First-principles data

| Compound | Space group | System | Functional | Result |
|---|---|---|---|---|
| RhNi | #141 | (100) face, 9.0-Å-thick slab | HSEsol | computed electronic band gap 0.00 eV |
| IrCuAl2 | #67 | Pb on the Ir site (PbIr), 25% Pb substitution | optB88-vdW | density of states within about 0.4 eV of the Fermi energy 0.302 states/eV per atom |
| TiVMo2Pd2 | #74 | - | HSE06 hybrid DFT | formation enthalpy -0.36 eV atom⁻¹ |
| Pd3Ge4 | #166 | (11-20) face, 9.8-Å-thick slab | r2SCAN meta-GGA | γ_surf 0.95 J/m^2 |